Calculated properties

r²SCAN+D3(BJ) run on C10H22MgN4O16P4 in P-1, at 2 GPa (remark: doubtful) finished: electron effective mass = 6.87 electron masses
rVV10 run on C4H12Br4FeAs in F-43m finished: electron effective mass = 8.38 electron masses